Simulation summary

Hole carriers in MoO2F2 (space group Cmcm) was studied in HSE06+SOC, where its Seebeck coefficient (1e+18 cm⁻³ doping, 300 K) equals 661 μV K⁻¹, its Seebeck coefficient (1e+19 cm⁻³ doping, 300 K) equals 463 μV K⁻¹, its Seebeck coefficient (1e+20 cm⁻³ doping, 300 K) equals 264 μV K⁻¹ and its Seebeck coefficient (1e+21 cm⁻³ doping, 300 K) equals 78 μV K⁻¹. Within HSE06+SOC, electrons in CdSbP (space group C2) is found to have a Seebeck coefficient (1e+18 cm⁻³ doping, 300 K) of -356 μV K⁻¹, a Seebeck coefficient (1e+19 cm⁻³ doping, 300 K) of -171 μV K⁻¹ and a Seebeck coefficient (1e+20 cm⁻³ doping, 300 K) of -62 μV K⁻¹. Electrons in the conduction band of Ag3VSe2S2 (space group Cmm2) was studied in r2SCAN+SOC (remark: The undoped crystal's own electrons and holes change the coefficient by 10 μV/K or more up to 10¹⁸ per cm³ at 600 K and up to 10²⁰ at 900 K, and the second set's often at heavier doping and lower temperature too. Those values, of which some even have their sign reversed, hang on the gap, and on giving electrons and holes the same relaxation time. r2SCAN usually makes a gap too narrow. HSE06 gives these bands a gap of 1.57 eV; The electrons are so heavy that they may hop rather than move in bands, which the calculation assumes), where its Seebeck coefficient (1e+18 cm⁻³ doping, 300 K) equals -825 μV K⁻¹, its Seebeck coefficient (1e+19 cm⁻³ doping, 300 K) equals -627 μV K⁻¹, its Seebeck coefficient (1e+20 cm⁻³ doping, 300 K) equals -429 μV K⁻¹ and its Seebeck coefficient (1e+21 cm⁻³ doping, 300 K) equals -233 μV K⁻¹. Hole carriers in SrGeWO6 (space group P312) was studied in HSE06+SOC, where its Seebeck coefficient (1e+18 cm⁻³ doping, 300 K) equals 791 μV K⁻¹, its Seebeck coefficient (1e+19 cm⁻³ doping, 300 K) equals 592 μV K⁻¹, its Seebeck coefficient (1e+20 cm⁻³ doping, 300 K) equals 396 μV K⁻¹ and its Seebeck coefficient (1e+21 cm⁻³ doping, 300 K) equals 208 μV K⁻¹. Within r2SCAN+SOC, electrons in K2TiF6 (space group P63mc) (remark: The electrons are so heavy that they may hop rather than move in bands, which the calculation assumes) is found to have a Seebeck coefficient (1e+18 cm⁻³ doping, 300 K) of -909 μV K⁻¹, a Seebeck coefficient (1e+19 cm⁻³ doping, 300 K) of -710 μV K⁻¹, a Seebeck coefficient (1e+20 cm⁻³ doping, 300 K) of -512 μV K⁻¹ and a Seebeck coefficient (1e+21 cm⁻³ doping, 300 K) of -312 μV K⁻¹. Within r2SCAN+SOC, hole carriers in CaCdGe (space group P-62m) (remark: The undoped crystal's own electrons and holes change the coefficient by 10 μV/K or more up to 10²⁰ per cm³ at 300 K, up to 10²⁰ at 600 K and up to 10²⁰ at 900 K, and the second set's often at heavier doping and lower temperature too. Those values, of which some even have their sign reversed, hang on the overlap, and on giving electrons and holes the same relaxation time. r2SCAN can close a real gap. HSE06 gives these bands no gap) is found to have a Seebeck coefficient (1e+18 cm⁻³ doping, 300 K) of -21 μV K⁻¹, a Seebeck coefficient (1e+19 cm⁻³ doping, 300 K) of -18 μV K⁻¹, a Seebeck coefficient (1e+20 cm⁻³ doping, 300 K) of 1 μV K⁻¹ and a Seebeck coefficient (1e+21 cm⁻³ doping, 300 K) of 20 μV K⁻¹. Within r2SCAN+SOC, electrons in the conduction band of CuTaO3 (space group R-3) (remark: The undoped crystal's own electrons and holes change the coefficient by 10 μV/K or more up to 10¹⁸ per cm³ at 900 K, and the second set's often at heavier doping and lower temperature too. Those values hang on the gap, and on giving electrons and holes the same relaxation time. r2SCAN usually makes a gap too narrow. HSE06 gives these bands a gap of 2.93 eV) is found to have a Seebeck coefficient (1e+18 cm⁻³ doping, 300 K) of -768 μV K⁻¹, a Seebeck coefficient (1e+19 cm⁻³ doping, 300 K) of -570 μV K⁻¹, a Seebeck coefficient (1e+20 cm⁻³ doping, 300 K) of -372 μV K⁻¹ and a Seebeck coefficient (1e+21 cm⁻³ doping, 300 K) of -178 μV K⁻¹. Within r2SCAN+SOC, electrons in KNa3WO5 (space group C2/m) (remark: The electrons are so heavy that they may hop rather than move in bands, which the calculation assumes) is found to have a Seebeck coefficient (1e+18 cm⁻³ doping, 300 K) of -756 μV K⁻¹, a Seebeck coefficient (1e+19 cm⁻³ doping, 300 K) of -558 μV K⁻¹, a Seebeck coefficient (1e+20 cm⁻³ doping, 300 K) of -360 μV K⁻¹ and a Seebeck coefficient (1e+21 cm⁻³ doping, 300 K) of -160 μV K⁻¹. Within r2SCAN+SOC, electrons in the conduction band of HfSnO4 (space group I4_1md) is found to have a Seebeck coefficient (1e+18 cm⁻³ doping, 300 K) of -360 μV K⁻¹, a Seebeck coefficient (1e+19 cm⁻³ doping, 300 K) of -174 μV K⁻¹ and a Seebeck coefficient (1e+20 cm⁻³ doping, 300 K) of -50 μV K⁻¹. Within r2SCAN+SOC, electrons in the conduction band of InTeSe3 (space group P2_1/m) (remark: The undoped crystal's own electrons and holes change the coefficient by 10 μV/K or more up to 10²⁰ per cm³ at 300 K, up to 10²⁰ at 600 K and up to 10²¹ at 900 K, and the second set's often at heavier doping and lower temperature too. Those values, of which some even have their sign reversed, hang on the overlap, and on giving electrons and holes the same relaxation time. r2SCAN can close a real gap. HSE06 gives these bands no gap) is found to have a Seebeck coefficient (1e+18 cm⁻³ doping, 300 K) of 4 μV K⁻¹, a Seebeck coefficient (1e+19 cm⁻³ doping, 300 K) of 3 μV K⁻¹, a Seebeck coefficient (1e+20 cm⁻³ doping, 300 K) of 2 μV K⁻¹ and a Seebeck coefficient (1e+21 cm⁻³ doping, 300 K) of -6 μV K⁻¹. Within HSE06+SOC, holes in MgB12C2 (space group Imma) is found to have a Seebeck coefficient (1e+18 cm⁻³ doping, 300 K) of 526 μV K⁻¹, a Seebeck coefficient (1e+19 cm⁻³ doping, 300 K) of 330 μV K⁻¹, a Seebeck coefficient (1e+20 cm⁻³ doping, 300 K) of 152 μV K⁻¹ and a Seebeck coefficient (1e+21 cm⁻³ doping, 300 K) of 86 μV K⁻¹. Within r2SCAN+SOC, hole carriers in RbLiSO4 (space group P2_1/c) (remark: The holes are so heavy that they may hop rather than move in bands, which the calculation assumes) is found to have a Seebeck coefficient (1e+18 cm⁻³ doping, 300 K) of 762 μV K⁻¹, a Seebeck coefficient (1e+19 cm⁻³ doping, 300 K) of 564 μV K⁻¹, a Seebeck coefficient (1e+20 cm⁻³ doping, 300 K) of 365 μV K⁻¹ and a Seebeck coefficient (1e+21 cm⁻³ doping, 300 K) of 170 μV K⁻¹. Electrons in Cu2BeSnTe4 (space group I-4) was studied in HSE06+SOC, where its Seebeck coefficient (1e+18 cm⁻³ doping, 300 K) equals -421 μV K⁻¹, its Seebeck coefficient (1e+19 cm⁻³ doping, 300 K) equals -232 μV K⁻¹, its Seebeck coefficient (1e+20 cm⁻³ doping, 300 K) equals -86 μV K⁻¹ and its Seebeck coefficient (1e+21 cm⁻³ doping, 300 K) equals -27 μV K⁻¹. Within HSE06+SOC, hole carriers in PbZrO3 (space group Pba2) is found to have a Seebeck coefficient (1e+18 cm⁻³ doping, 300 K) of 560 μV K⁻¹, a Seebeck coefficient (1e+19 cm⁻³ doping, 300 K) of 364 μV K⁻¹, a Seebeck coefficient (1e+20 cm⁻³ doping, 300 K) of 182 μV K⁻¹ and a Seebeck coefficient (1e+21 cm⁻³ doping, 300 K) of 52 μV K⁻¹. Within r2SCAN+SOC, hole carriers in NH4GaF4 (space group I4/mcm) (remark: The holes are so heavy that they may hop rather than move in bands, which the calculation assumes) is found to have a Seebeck coefficient (1e+18 cm⁻³ doping, 300 K) of 802 μV K⁻¹, a Seebeck coefficient (1e+19 cm⁻³ doping, 300 K) of 604 μV K⁻¹, a Seebeck coefficient (1e+20 cm⁻³ doping, 300 K) of 408 μV K⁻¹ and a Seebeck coefficient (1e+21 cm⁻³ doping, 300 K) of 224 μV K⁻¹. Electrons in CaF2 (space group Fm-3m) was studied in HSE06+SOC, where its Seebeck coefficient (1e+18 cm⁻³ doping, 300 K) equals -418 μV K⁻¹, its Seebeck coefficient (1e+19 cm⁻³ doping, 300 K) equals -226 μV K⁻¹ and its Seebeck coefficient (1e+20 cm⁻³ doping, 300 K) equals -75 μV K⁻¹.